First-principles data

r2SCAN ΔSCF on r2SCAN+rVV10 geometries run on amorphous SiO₂ with 4.1 Si-CH₃ groups/nm², C atom (in a molecule with no bond to the surface; bonded to 3 F and C) of intact adsorbed CF3COOH, coverage 0.69 per nm² (remark: its lab check passed, but had no case like this; one small patch, and a learned potential made the glass) finished: C 1s XPS binding energy referred to the vacuum level of the surface before adsorption and calibrated to a single measured peak = 297.81 eV